Task: estimate the the study of adsorption in HSE06+D4 (starting from r2SCAN's structures) result for the (110) surface of Ba2BiScO6 in Fm-3m.
Answer: adsorption energy of H by HSE06+D4 -2.43 eV

Q: What does r²SCAN give for the (111) surface of Mg2IrAl in F-43m?
A: The surface energy is 1.01 J/m².